Calculated properties

hexagonal NbSiC2 [P6_3mc], V(C)[0] (4-fold site), 32 atoms per supercell, pure elements as reference
functional: LDA
formation energy: 0.19 eV

monoclinic ZnN2H4Se [P2_1], N(Se)[0], 32 atoms per supercell, pure elements as reference
functional: optB88-vdW
remark: doubtful: it includes the strain energy of another functional's geometry
formation energy: 2.80 eV